Computed values

[PBEsol on HSE06 geometries] m-hafnia, Sc substitutional on Hf complexed with a Sc substitutional on Hf, charge -1, spin 1/2, about C1 symmetry, nucleus: Hf with 7 O at 2.04 to 2.23 Å, 2.21 Å from the atom with the most spin (remark: this charge is never the stable one; the isotropic part lacks core polarization): isotropic ¹⁷⁷Hf hyperfine coupling a = -13.1 MHz, axial ¹⁷⁷Hf hyperfine coupling b (A∥ = a + 2b) = -0.41 MHz